Simulation summary

tetragonal SnPbSe₂ (P4/mmm) / PET-OMat-S (machine-learned potential) / single-crystal elastic constant C44 12.33 GPa / ν (Hill average) 0.292 / speed of sound (longitudinal, polycrystalline) 3.327 km s⁻¹ / S-wave velocity of the polycrystalline material 1.804 km s⁻¹ / elastic Debye temperature θ_D 195.1 K
tetragonal TaHfC₂ (P4/mmm) / SevenNet-l3i5 (machine-learned potential) / single-crystal elastic constant C44 142.8 GPa
Hg5S4Se (R3m) / MACE-MPA-0 (machine-learned potential) / single-crystal elastic constant C44 12.05 GPa / ν (Hill average) 0.360 / speed of sound (longitudinal, polycrystalline) 3.007 km s⁻¹ / S-wave velocity of the polycrystalline material 1.407 km s⁻¹ / elastic Debye temperature θ_D 155.6 K
trigonal Co₂RuSi₆ (P3̄m1) / SevenNet-l3i5 (machine-learned potential) / single-crystal elastic constant C44 51.22 GPa / ν (Hill average) 0.435 / speed of sound (longitudinal, polycrystalline) 6.069 km s⁻¹ / S-wave velocity of the polycrystalline material 2.062 km s⁻¹ / elastic Debye temperature θ_D 293.6 K